Simulation summary

| Crystal | Symmetry | System | Theory | Remark | Result |
|---|---|---|---|---|---|
| the reaction MoHO2Cl* → MoO2Cl* + H* on Mo(110) | - | - | optB88-vdW//rev-vdW-DF2 | this method puts whole depositions too far uphill | reaction energy with each species adsorbed separately -0.23 eV |
| amorphous Al2O3 on amorphous InGaZnO4 | - | O vacancy with added N (charge +3; spin moment 2 μB; 2.7 Å into the amorphous InGaZnO4 from the interface; nearest its centre are N at 0.0 Å, O at 1.2 Å and Ga at 2.0 Å) in a stack | PBEsol on HSE06 geometries | atoms' shifts narrowly missed their lab check; one small model of the interface; includes a wider rearrangement of the stack; atoms move off their sites | initial-state In 3d XPS shift produced by the defect at a single atomic site 3.1 Å from its center 0.81 eV; initial-state O 1s core-level shift (CLS) in binding energy due to the defect for a single atom at 3.2 Å from its centre (lower in value of 2 inequivalent sites there) 0.40 eV; defect-induced initial-state O 1s binding-energy shift for one atom 3.2 Å from the defect center (higher-valued of 2 site types at that distance) 0.51 eV; initial-state O 1s core-level shift (CLS) in binding energy due to the defect for a single atom at 3.3 Å from its centre (lower in value of 2 inequivalent sites there) 0.60 eV; defect-induced initial-state O 1s binding-energy shift for one atom 3.3 Å from the defect center (higher-valued of 2 site types at that distance) 1.39 eV; initial-state Zn 2p XPS shift produced by the defect at a single atomic site 3.4 Å from its center 0.22 eV |
| monoclinic ZrO2, space group P21/c, doped with calcium (9.38% of cation sites) and containing 4.69% compensating oxygen vacancies | - | stress-free, one quasi-random Zr29Ca3O61 cell | r2SCAN+rVV10 | - | average Born effective charge of Ca 2.51 e; average Born effective charge of Zr 5.21 e; average Born effective charge of O -2.60 e |
| 4-layer stack of BN in Ab Bc Ca Bc stacking | - | sites lettered from the bottom, anions in capitals | r2SCAN+rVV10 | not checked against measurements | mean on-site electrostatic potential of layer 2 with respect to that of layer 1 (layers labeled from the bottom) 142.5 mV; sheet density of electrons donated by layer 1 to layer 2 above -3.25 ×10¹² cm⁻²; mean on-site electrostatic potential of layer 3 with respect to that of layer 2 (layers labeled from the bottom) 119.2 mV; sheet density of electrons donated by layer 2 to layer 3 above -3.20 ×10¹² cm⁻²; mean on-site electrostatic potential of layer 4 with respect to that of layer 3 (layers labeled from the bottom) -138.3 mV; sheet density of electrons donated by layer 3 to layer 4 above 3.28 ×10¹² cm⁻² |
| H at an interstitial site in amorphous In-Ga oxide (In:Ga = 1:2 at. ratio) | - | 180-atom sample no. 7 | DD-PBE0 | a learned potential made the glass; not checked against measurements | charge transition level ε(+1/-1) below the CBM using the lowest-energy site of each charge state (-1 state restricted to the hydride) -0.28 eV; energy of the conduction band minimum relative to the (+1/-1) transition level, between each charge state's most favourable site -0.10 eV |
| amorphous In-Zn oxide (In:Zn = 1:1) | - | In atom (bonded to 5 O; 3.89 Å from the defect) at an O vacancy holding one H (charge +1; as H on metal; the missing O was bonded to 1 In and 3 Zn; nearest metals Zn at 1.9 Å, Zn at 2.0 Å, Zn at 2.2 Å, In at 2.4 Å and Zn at 3.0 Å) | r2SCAN meta-GGA | such values missed their lab check, which had only other elements; a learned potential made the glass | ¹¹⁵In NQCC (C_Q) 166 MHz; EFG asymmetry parameter η 0.60 |
| reaction AlCpI2* → AlCpI* + I* on Al/Rh-terminated RhAl(110) | - | - | harmonic transition-state theory on rev-vdW-DF2 | this method missed its lab check on barriers; the barrier may be far too high, as the path may not begin at the reactant's lowest pose; no saddle, as the path falls straight to the products; further bonds break past the saddle | log₁₀ of the forward rate constant kf (s⁻¹) at 200 °C 8.7; log₁₀ of the forward rate constant kf (s⁻¹) at 300 °C 9.8; log₁₀ of the forward rate constant kf (s⁻¹) at 400 °C 10.5; log10(k_rev/s⁻¹) at 300 °C, per site at unit coverages 5.1; log10 of the reaction probability per gas-surface collision at 300 °C 0.0 |
| the gas-phase dissociation SnF2(NH2)2 → SnF(NH2)2 + F | - | - | CCSD(T)//ωB97X-D3(BJ) | not checked against measurements | D_0 4.99 eV |
| bare Cu(111) | - | reaction [C4H9S]* + Hf(OiPr)4 → OiPr* + [C4H9S]Hf(OiPr)3 (Hf(OiPr)4 = tetraisopropoxohafnium) at a full inhibitor layer of butanethiol (bound by BuSH → C4H9S* + ½ H2; 6.1 per nm²), less one molecule per cell,, 1.48 nm² cell, gas at 10 Pa | transition-state theory on r2SCAN+rVV10 | not checked against measurements; a higher saddle may lie on the way; a surface atom is drawn up, over an unknown barrier; an inhibitor lifts off the surface, over an unknown barrier; from a constrained structure, not a true saddle; the true top may be higher; with estimated vibrations | log10 of the prefactor of the reaction from the adsorbed state in s⁻¹ at 250 °C 11.9; log10 of the first-order rate constant for reaction of the adsorbed species, in s⁻¹, at 250 °C -18.2 |
| vacancy-compensated Sr-doped Pca2₁ ZrO2, Sr on 3.12% of cation sites and vacancies on 1.56% of O sites | - | clamped to the polar phase's (111) plane at 0% biaxial strain, in its own lowest orientation, one quasi-random Zr31SrO63 cell | DFT (PBEsol) | not checked against measurements | smallest pseudocubic lattice constant 5.057 Å; intermediate pseudo-cubic cell parameter 5.093 Å; longest pseudocubic axis 5.266 Å |
| amorphous SiO2 film surface with an areal OH density of 4.1/nm² | - | reaction O-H* + SiMe2(NMe2)2 → O-SiMe2(NMe2)* + HNMe2 (SiMe2(NMe2)2 = bis(dimethylamino)dimethylsilane), 1.45 nm² cell, gas at 10 Pa | transition-state theory on rev-vdW-DF2//r2SCAN+rVV10 | this method missed its lab check on sticking probabilities; one patch of a glass that a learned potential made; the slab has a lower form | common logarithm of the net per-site reaction rate in s⁻¹ at 150 °C, competition from other reactions ignored 1.4; common logarithm of the net per-site reaction rate in s⁻¹ at 250 °C, competition from other reactions ignored 0.2; common logarithm of the net per-site reaction rate in s⁻¹ at 350 °C, competition from other reactions ignored -0.6; common logarithm of the net per-site reaction rate in s⁻¹ at 450 °C, competition from other reactions ignored -1.2 |
| gas-phase reaction Ru(dmpd)2 + Si(NH2)4 → Ru(NHSi(NH2)3)(dmpd) + Hdmpd | - | second reactant: a molecular model of an amino group; surface modeled: silicon nitride; Hdmpd: 2,4-dimethyl-1,3-pentadiene, dmpd: 2,4-dimethylpentadienyl | PBE0-D3(BJ)//ωB97X-D3(BJ) | not checked against measurements; the new group bends back onto the metal, which a surface may not allow | 298 K reaction enthalpy 90.2 kJ mol⁻¹ |
| surface reaction CH3CHOH_ads → CH3CHO_ads + H_ads on single-crystal Ru(0001) | - | - | rev-vdW-DF2 | this method missed its lab check | activation energy from the adsorbed reactant 0.71 eV |
| rhombohedral MgZr2 | R-3m | r2SCAN structure | HSE06 + Boltzmann transport with a constant relaxation time | the same calculation in r2SCAN missed its lab check on Hall coefficients for a constant mean free path; the mean Hall coefficient's sign depends on the scattering that is assumed; so anisotropic that a polycrystal's value can lie far from the mean | 295 K ordinary Hall coeff. (low field, B along a, − for electrons, + for holes) -6.90 ×10⁻¹⁰ m³/C; weak-field ordinary Hall constant at 295 K for a c-axis field (positive if hole-like) -5.03 ×10⁻¹⁰ m³/C; orientation-averaged normal Hall coefficient at 295 K (low field, negative for n-type conduction) -6.28 ×10⁻¹⁰ m³/C |
| Ir/O/Ir sandwich with fcc (111) leads and an O coverage of 27.8 atoms/nm² | - | listed from the bottom up, close-packed rows parallel, the two leads twinned | r2SCAN meta-GGA | this method missed its lab check; an idealized interface; it has moments that may be an artifact | lowest work of separation over all cuts 1.99 J/m^2 |
| nitrided SiO2 layer on (001)-oriented Si | - | N atom (bonded to 1 H at 1.01 Å and 2 Si at 1.70 to 1.71 Å; 1.9 Å into the amorphous SiO2 from the interface) in a stack | r2SCAN ΔSCF on HSE06 geometries | atoms' shifts narrowly missed their lab check; one small model of the interface | B.E. of the N 1s photoelectron line w.r.t. Ev of Si, after calibration to one measured line 398.03 eV |
| SiH3(NMe2) adsorbed on hydroxylated anatase TiO2(001), with 4.7 terminal OH per nm² | - | coverage 0.78 per nm², intact | RPBE-D3//r2SCAN+rVV10 | not checked against measurements; the real surface's reconstruction is left out | adsorption energy (negative if bound) -0.59 eV |
| cubic ZrN | Fm-3m | vacancy-assisted tungsten migration, on Zr's site, paired with a vacancy of Zr | RPBE on r2SCAN geometries | the same calculation in r2SCAN missed its lab check | Ea for diffusion at constant cv 3.44 eV |
| gas-phase dissociative ionization e⁻ + Nb(NtBu)(NEt2)3 → Nb(NtBu)(NEt2)2⁺ (rearranged) + NEt2 + 2 e⁻ | - | - | B2GP-PLYP-D3(BJ)//ωB97X-D3(BJ) | not checked against measurements | thermochemical onset at 0 K 9.02 eV |
| amorphous-phase InGaZnO4 | - | Ga atom (bonded to 4 O; 3.55 Å from the defect) at an O vacancy holding two H (charge +2; as one H on metal and a hydroxyl; the missing O was bonded to 2 Ga and 1 Zn; nearest metals Ga at 2.0 Å, Zn at 2.1 Å, Ga at 2.5 Å, Ga at 3.1 Å and In at 3.4 Å) | r2SCAN meta-GGA | not checked against measurements; a learned potential made the glass; without the cell's charged background, about 0.2 eV higher per unit of positive charge; with the core hole its sign may differ | Ga 1s binding energy shift without final-state effects, relative to the Ga average in the defect-free film -0.06 eV; initial-state contribution to the Ga 1s binding energy shift, referenced to the same atom with no defect present 0.11 eV |
| a-InZnO (In:Zn = 2:1) | - | O atom (of those within 4 Å) whose 1s level changes most at an O vacancy holding one H (charge +1) | HSE06 ΔSCF on r2SCAN geometries | not checked against measurements; a learned potential made the glass; some sites include a lasting rearrangement of the glass | O 1s XPS BE shift variability between sites (1 SD, n = 6) 0.32 eV |
| amorphous multicomponent oxide with In, Ga and Zn cations in a mole ratio of 10:1:1 | - | O atom (bonded to 3 In; 3.71 Å from the defect) at an O vacancy (charge 0; the missing O was bonded to 3 In; nearest metals In at 1.8 Å, In at 1.8 Å, In at 3.0 Å, In at 3.2 Å and In at 3.5 Å) | LAK on r2SCAN geometries | such values missed their lab check; a learned potential made the glass | electric quadrupole coupling constant C_Q of the O-17 nucleus 3.79 MHz |
| hexagonal Pd2Si | P-62m | exchange of a host Pd atom with a neighboring Pd vacancy, 2.82 Å jump with fractional vector -0.34, 0, 0.5, from the 3f Pd site to the 3g Pd site | PBEsol + a wind-force scattering model | the same calculation in r2SCAN missed its lab check; the crystal distorts easily, so it may depend on the cell; its sign is often wrong in transition metals | electron-wind coefficient K = Z*_wind ρ for current along the jump (negative for a push along the electron flow) -208 uOhm cm |
| Au2InGa2 | P63/mmc | - | r2SCAN meta-GGA | not checked against measurements | areal ballistic conductance for transport normal to the (0001) plane 0.482 ×10¹⁵ S/m²; areal ballistic conductance for transport normal to the (10-10) plane 0.677 ×10¹⁵ S/m²; areal ballistic conductance for transport normal to the (11-20) plane 0.689 ×10¹⁵ S/m²; areal ballistic conductance for transport normal to the (10-11) plane 0.666 ×10¹⁵ S/m²; orientation-averaged ballistic conductance per unit area 0.611 ×10¹⁵ S/m² |